Simulation summary

| compound | system | functional | remark | result |
|---|---|---|---|---|
| amorphous InGaZnO_x (In/Ga/Zn molar ratio 3/2/1) | O atom (bonded to 2 In and 2 Ga; 2.48 Å from the defect) at an O vacancy (charge 0; the missing O was bonded to 2 In and 1 Ga; nearest metals In at 1.7 Å, In at 1.8 Å, Ga at 2.4 Å, In at 3.0 Å and Ga at 3.4 Å) | DFT-r2SCAN | not checked against measurements; a learned potential made the glass; with the core hole its sign may differ | initial-state ΔBE(O 1s) vs. the O mean in the defect-free film 0.57 eV; initial-state O 1s core-level binding energy shift relative to the same atom in the defect-free structure 0.14 eV |
| low-density amorphous InGaZnO₄ (5.53 g/cm³) | O atom (bonded to 1 In and 2 Ga; to 2 In and 1 Ga without the defect; 3.05 Å from the defect) at interstitial H (charge -1; as a hydroxyl; nearest metals In at 2.5 Å, Ga at 2.5 Å, Ga at 2.6 Å, Zn at 2.6 Å and In at 3.1 Å) | DFT-r2SCAN | not checked against measurements; a learned potential made the glass; metals trap two of the electrons, and in HSE06 such forms are almost never as stable as charge +1; includes a lasting rearrangement of the glass; without the cell's charged background, about 0.2 eV higher per unit of positive charge; with the core hole its sign may differ | initial-state ΔBE(O 1s) vs. the O mean in the defect-free film 0.62 eV; initial-state O 1s core-level binding energy shift relative to the same atom in the defect-free structure 1.05 eV |
| amorphous In₂O₃ (a-In₂O₃) | O atom (bonded to 3 In; 3.43 Å from the defect) at an O vacancy holding two H (charge +2; as one H on metal and a hydroxyl; the missing O was bonded to 4 In; nearest metals In at 1.9 Å, In at 2.2 Å, In at 2.3 Å, In at 2.5 Å and In at 3.7 Å) | DFT-r2SCAN | not checked against measurements; a learned potential made the glass; without the cell's charged background, about 0.2 eV higher per unit of positive charge; with the core hole its sign may differ | initial-state ΔBE(O 1s) vs. the O mean in the defect-free film -0.01 eV; initial-state O 1s core-level binding energy shift relative to the same atom in the defect-free structure 0.08 eV |
| amorphous InGaZnO_x (In/Ga/Zn molar ratio 3/1/1) | O atom (bonded to 3 In and 1 Zn; 3.03 Å from the defect) at an O vacancy holding one H (charge +1; as H on metal; the missing O was bonded to 2 In, 1 Ga and 1 Zn; nearest metals Ga at 1.9 Å, In at 2.4 Å, In at 2.5 Å, Zn at 2.6 Å and In at 3.4 Å) | DFT-r2SCAN | not checked against measurements; a learned potential made the glass; without the cell's charged background, about 0.2 eV higher per unit of positive charge; with the core hole its sign may differ | initial-state ΔBE(O 1s) vs. the O mean in the defect-free film 0.15 eV; initial-state O 1s core-level binding energy shift relative to the same atom in the defect-free structure 0.13 eV |
| amorphous Ga-Zn-O with Ga:Zn = 5:1 | O atom (bonded to 2 Ga and 2 Zn; 3.64 Å from the defect) at an O vacancy (charge +2; the missing O was bonded to 2 Ga and 2 Zn; nearest metals Ga at 2.2 Å, Ga at 2.4 Å, Zn at 2.5 Å, Zn at 2.7 Å and Ga at 3.0 Å) | DFT-r2SCAN | not checked against measurements; a learned potential made the glass; includes a lasting rearrangement of the glass; without the cell's charged background, about 0.2 eV higher per unit of positive charge; with the core hole its sign may differ | initial-state ΔBE(O 1s) vs. the O mean in the defect-free film 0.76 eV; initial-state O 1s core-level binding energy shift relative to the same atom in the defect-free structure 0.39 eV |
| amorphous InGaZnO_x (In/Ga/Zn molar ratio 4/2/3) | O atom (bonded to 3 In; to 3 In and 1 Zn without the defect; 2.64 Å from the defect) at an O vacancy holding one H (charge +1; as H on metal; the missing O was bonded to 1 In, 1 Ga and 2 Zn; nearest metals Ga at 1.7 Å, Zn at 2.1 Å, In at 2.5 Å, Zn at 2.8 Å and Zn at 3.5 Å) | DFT-r2SCAN | not checked against measurements; a learned potential made the glass; without the cell's charged background, about 0.2 eV higher per unit of positive charge; with the core hole its sign may differ | initial-state ΔBE(O 1s) vs. the O mean in the defect-free film 0.01 eV; initial-state O 1s core-level binding energy shift relative to the same atom in the defect-free structure -0.01 eV |
| amorphous In-Ga-Zn oxide (In:Ga:Zn = 5:1:6) | O atom (bonded to 2 In, 1 Ga and 1 Zn; 3.05 Å from the defect) at an O vacancy holding one H (charge +1; as H on metal; the missing O was bonded to 1 In and 3 Zn; nearest metals Zn at 1.8 Å, In at 2.1 Å, Zn at 2.4 Å, Zn at 2.4 Å and In at 3.6 Å) | DFT-r2SCAN | not checked against measurements; a learned potential made the glass; without the cell's charged background, about 0.2 eV higher per unit of positive charge; with the core hole its sign may differ | initial-state ΔBE(O 1s) vs. the O mean in the defect-free film 0.23 eV; initial-state O 1s core-level binding energy shift relative to the same atom in the defect-free structure 0.05 eV |
| amorphous InGaZnO_x (In/Ga/Zn molar ratio 1/3/2) | O atom (bonded to 1 Ga and 2 Zn; 3.58 Å from the defect) at interstitial H (charge -1; as a hydroxyl; nearest metals Ga at 2.5 Å, Zn at 2.5 Å, Ga at 2.6 Å, In at 3.0 Å and Zn at 3.4 Å) | DFT-r2SCAN | not checked against measurements; a learned potential made the glass; metals trap two of the electrons, and in HSE06 such forms are almost never as stable as charge +1; without the cell's charged background, about 0.2 eV higher per unit of positive charge; with the core hole its sign may differ | initial-state ΔBE(O 1s) vs. the O mean in the defect-free film -0.45 eV; initial-state O 1s core-level binding energy shift relative to the same atom in the defect-free structure 0.02 eV |
| amorphous In-Zn-O with In:Zn = 5:1 | O atom (bonded to 2 In and 1 Zn; 1.77 Å from the defect) at interstitial H (charge -1; as a hydroxyl; nearest metals Zn at 2.1 Å, In at 2.5 Å, In at 2.5 Å, In at 2.6 Å and In at 3.2 Å) | DFT-r2SCAN | not checked against measurements; a learned potential made the glass; it may ionize in a larger cell; metals trap two of the electrons, and in HSE06 such forms are almost never as stable as charge +1; without the cell's charged background, about 0.2 eV higher per unit of positive charge; with the core hole its sign may differ | initial-state ΔBE(O 1s) vs. the O mean in the defect-free film 0.07 eV; initial-state O 1s core-level binding energy shift relative to the same atom in the defect-free structure 0.15 eV |
| amorphous InGaZnO_x (In/Ga/Zn molar ratio 2/2/1) | O atom (bonded to 2 In and 1 Ga; 3.38 Å from the defect) at interstitial H (charge -1; as H on metal; nearest metals In at 1.8 Å, Ga at 2.7 Å, In at 2.9 Å, Ga at 3.3 Å and Ga at 3.7 Å) | DFT-r2SCAN | not checked against measurements; a learned potential made the glass; usually not the lowest form at this charge; includes a lasting rearrangement of the glass; without the cell's charged background, about 0.2 eV higher per unit of positive charge; with the core hole its sign may differ | initial-state ΔBE(O 1s) vs. the O mean in the defect-free film -0.04 eV; initial-state O 1s core-level binding energy shift relative to the same atom in the defect-free structure 0.04 eV |
| amorphous InGaZnO_x (In/Ga/Zn molar ratio 2/1/1) | O atom (bonded to 3 In and 1 Zn; 3.62 Å from the defect) at an O vacancy (charge +2; the missing O was bonded to 1 In, 1 Ga and 1 Zn; nearest metals Ga at 2.1 Å, Zn at 2.1 Å, In at 2.3 Å, In at 3.7 Å and In at 3.8 Å) | DFT-r2SCAN | not checked against measurements; a learned potential made the glass; without the cell's charged background, about 0.2 eV higher per unit of positive charge; with the core hole its sign may differ | initial-state ΔBE(O 1s) vs. the O mean in the defect-free film 0.64 eV; initial-state O 1s core-level binding energy shift relative to the same atom in the defect-free structure 0.12 eV |
| amorphous InGaZnO_x (In/Ga/Zn molar ratio 1/2/1) | O atom (bonded to 1 Ga and 3 Zn; 3.31 Å from the defect) at interstitial H (charge +1; as a hydroxyl; nearest metals Zn at 2.4 Å, Ga at 2.4 Å, In at 2.4 Å, Ga at 2.8 Å and In at 2.8 Å) | DFT-r2SCAN | not checked against measurements; a learned potential made the glass; without the cell's charged background, about 0.2 eV higher per unit of positive charge; with the core hole its sign may differ | initial-state ΔBE(O 1s) vs. the O mean in the defect-free film 0.48 eV; initial-state O 1s core-level binding energy shift relative to the same atom in the defect-free structure 0.02 eV |
| amorphous In-Ga-O with In:Ga = 1:1 | O atom (bonded to 2 In and 2 Ga; 3.97 Å from the defect) at interstitial H (charge -1; as H on metal; nearest metals Ga at 1.6 Å, Ga at 2.0 Å, Ga at 2.8 Å, In at 3.2 Å and In at 3.2 Å) | DFT-r2SCAN | not checked against measurements; a learned potential made the glass; usually not the lowest form at this charge; without the cell's charged background, about 0.2 eV higher per unit of positive charge; with the core hole its sign may differ | initial-state ΔBE(O 1s) vs. the O mean in the defect-free film 0.20 eV; initial-state O 1s core-level binding energy shift relative to the same atom in the defect-free structure -0.03 eV |
| amorphous In-Ga-O with In:Ga = 1:2 | O atom (bonded to 3 Ga; 3.86 Å from the defect) (the lower in shift of 2 such) at interstitial H (charge -1; as H on metal; nearest metals Ga at 1.5 Å, In at 3.0 Å, In at 3.0 Å, Ga at 3.1 Å and Ga at 3.2 Å) | DFT-r2SCAN | not checked against measurements; a learned potential made the glass; usually not the lowest form at this charge; without the cell's charged background, about 0.2 eV higher per unit of positive charge; with the core hole its sign may differ | initial-state ΔBE(O 1s) vs. the O mean in the defect-free film 0.00 eV; initial-state O 1s core-level binding energy shift relative to the same atom in the defect-free structure -0.04 eV |
| amorphous In-Ga-Zn oxide (In:Ga:Zn = 5:1:3) | O atom (bonded to 3 In and 1 Zn; 2.83 Å from the defect) at an O vacancy holding one H (charge +1; as H on metal; the missing O was bonded to 3 In and 1 Zn; nearest metals In at 2.0 Å, In at 2.2 Å, Zn at 2.2 Å, In at 2.7 Å and In at 3.5 Å) | DFT-r2SCAN | not checked against measurements; a learned potential made the glass; without the cell's charged background, about 0.2 eV higher per unit of positive charge; with the core hole its sign may differ | initial-state ΔBE(O 1s) vs. the O mean in the defect-free film 0.13 eV; initial-state O 1s core-level binding energy shift relative to the same atom in the defect-free structure -0.04 eV |
| amorphous In-Zn-O with In:Zn = 1:5 | O atom (bonded to 2 In and 2 Zn; 3.89 Å from the defect) at interstitial H (charge -1; as H on metal; nearest metals Zn at 1.6 Å, Zn at 1.7 Å, Zn at 2.7 Å, Zn at 2.8 Å and In at 2.8 Å) | DFT-r2SCAN | not checked against measurements; a learned potential made the glass; usually not the lowest form at this charge; without the cell's charged background, about 0.2 eV higher per unit of positive charge; with the core hole its sign may differ | initial-state ΔBE(O 1s) vs. the O mean in the defect-free film 0.24 eV; initial-state O 1s core-level binding energy shift relative to the same atom in the defect-free structure -0.07 eV |
| amorphous Ga-Zn oxide (Ga:Zn = 1:5) | O atom (bonded to 4 Zn; 3.24 Å from the defect) at interstitial H (charge -1; as a hydroxyl; nearest metals Zn at 2.5 Å, Zn at 2.5 Å, Zn at 2.6 Å, Zn at 2.6 Å and Zn at 3.1 Å) | DFT-r2SCAN | not checked against measurements; a learned potential made the glass; metals trap two of the electrons, and in HSE06 such forms are almost never as stable as charge +1; includes a lasting rearrangement of the glass; without the cell's charged background, about 0.2 eV higher per unit of positive charge; with the core hole its sign may differ | initial-state ΔBE(O 1s) vs. the O mean in the defect-free film 0.25 eV; initial-state O 1s core-level binding energy shift relative to the same atom in the defect-free structure 0.15 eV |
| amorphous In-Ga-Zn oxide (In:Ga:Zn = 3:1:2) | O atom (bonded to 2 Ga and 1 Zn; to 1 In and 2 Ga without the defect; 2.97 Å from the defect) at an O vacancy holding two H (charge +2; as one H on metal and a hydroxyl; the missing O was bonded to 1 In, 1 Ga and 2 Zn; nearest metals Zn at 1.7 Å, Ga at 2.0 Å, Zn at 2.1 Å, In at 3.0 Å and Ga at 3.4 Å) | DFT-r2SCAN | not checked against measurements; a learned potential made the glass; includes a lasting rearrangement of the glass; without the cell's charged background, about 0.2 eV higher per unit of positive charge; with the core hole its sign may differ | initial-state ΔBE(O 1s) vs. the O mean in the defect-free film 0.45 eV; initial-state O 1s core-level binding energy shift relative to the same atom in the defect-free structure -0.02 eV |
| amorphous In-Zn-O with In:Zn = 1:3 | O atom (bonded to 2 In and 2 Zn; 2.88 Å from the defect) at an O vacancy holding one H (charge +1; as H on metal; the missing O was bonded to 1 In and 3 Zn; nearest metals Zn at 1.9 Å, Zn at 1.9 Å, Zn at 2.5 Å, In at 2.7 Å and In at 3.3 Å) | DFT-r2SCAN | not checked against measurements; a learned potential made the glass; the structure isn't a minimum in HSE06; without the cell's charged background, about 0.2 eV higher per unit of positive charge; with the core hole its sign may differ | initial-state ΔBE(O 1s) vs. the O mean in the defect-free film 0.32 eV; initial-state O 1s core-level binding energy shift relative to the same atom in the defect-free structure 0.14 eV |
| amorphous In-Ga-Zn oxide (In:Ga:Zn = 1:1:4) | O atom (bonded to 4 Zn; 3.02 Å from the defect) at an O vacancy holding one H (charge +1; as H on metal; the missing O was bonded to 4 Zn; nearest metals Zn at 2.0 Å, Zn at 2.0 Å, Zn at 2.0 Å, Zn at 3.0 Å and Zn at 3.4 Å) | DFT-r2SCAN | not checked against measurements; a learned potential made the glass; without the cell's charged background, about 0.2 eV higher per unit of positive charge; with the core hole its sign may differ | initial-state ΔBE(O 1s) vs. the O mean in the defect-free film 0.20 eV; initial-state O 1s core-level binding energy shift relative to the same atom in the defect-free structure 0.09 eV |
| amorphous InGaZnO_x (In/Ga/Zn molar ratio 4/1/1) | O atom (bonded to 3 In and 1 Zn; 3.62 Å from the defect) at an O vacancy holding two H (charge +2; as one H on metal and a hydroxyl; the missing O was bonded to 3 In and 1 Zn; nearest metals Zn at 1.9 Å, In at 2.1 Å, In at 2.2 Å, In at 2.4 Å and In at 3.6 Å) | DFT-r2SCAN | not checked against measurements; a learned potential made the glass; without the cell's charged background, about 0.2 eV higher per unit of positive charge; with the core hole its sign may differ | initial-state ΔBE(O 1s) vs. the O mean in the defect-free film 0.38 eV; initial-state O 1s core-level binding energy shift relative to the same atom in the defect-free structure -0.05 eV |
| amorphous Ga₂O₃ (a-Ga₂O₃) | O atom (bonded to 3 Ga; 3.67 Å from the defect) at an O vacancy holding one H (charge +1; as H on metal; the missing O was bonded to 3 Ga; nearest metals Ga at 1.7 Å, Ga at 2.0 Å, Ga at 2.0 Å, Ga at 2.9 Å and Ga at 3.1 Å) | DFT-r2SCAN | not checked against measurements; a learned potential made the glass; without the cell's charged background, about 0.2 eV higher per unit of positive charge; with the core hole its sign may differ | initial-state ΔBE(O 1s) vs. the O mean in the defect-free film 0.19 eV; initial-state O 1s core-level binding energy shift relative to the same atom in the defect-free structure 0.24 eV |
| amorphous In-Zn-O with In:Zn = 2:1 | interstitial H (charge -1) | DFT-r2SCAN | not checked against measurements; a learned potential made the glass; without the cell's charged background, about 0.2 eV higher per unit of positive charge; with the core hole its sign may differ; some sites aren't minima in HSE06; most sites probably have a lower form | ΔBE(O 1s) (initial state, with defect minus without for the same atoms, mean over O at r ≤ 4 Å from the defect, 8-site average) -0.05 eV; initial-state O 1s core-level shift (CLS) in binding energy, averaged over O within a 4 Å radius of the defect versus the same atoms in the pristine host, lowest among 8 defect sites -0.19 eV; O 1s core-level shift ΔEB in the initial-state approximation, averaged over all O within 4 Å of the defect and referenced to those atoms without the defect (highest value among 8 sites) 0.02 eV |
| amorphous In-Ga oxide (In:Ga = 2:1) | O atom (bonded to 3 In and 1 Ga; 3.95 Å from the defect) at an O vacancy (charge +2; the missing O was bonded to 2 In and 2 Ga; nearest metals Ga at 2.2 Å, In at 2.6 Å, In at 2.7 Å, Ga at 2.7 Å and Ga at 3.4 Å) | DFT-r2SCAN | not checked against measurements; a learned potential made the glass; without the cell's charged background, about 0.2 eV higher per unit of positive charge; with the core hole its sign may differ | initial-state ΔBE(O 1s) vs. the O mean in the defect-free film -0.10 eV; initial-state O 1s core-level binding energy shift relative to the same atom in the defect-free structure 0.14 eV |